Computed values

[r2SCAN] reduced-density amorphous InGaZnO4 (ρ = 4.75 g cm⁻³), O atom (bonded to 2 In, 1 Ga and 1 Zn; 3.98 Å from the defect) at interstitial H (charge +1; as a hydroxyl; nearest metals Zn at 2.5 Å, In at 2.6 Å, Ga at 2.6 Å, Zn at 2.6 Å and Zn at 2.8 Å) (remark: such values missed their lab check; a learned potential made the glass; includes a lasting rearrangement of the glass; the sign means little, as η is near 1): ¹⁷O quadrupole coupling constant (C_Q) = 2.45 MHz, EFG asymmetry parameter η = 0.95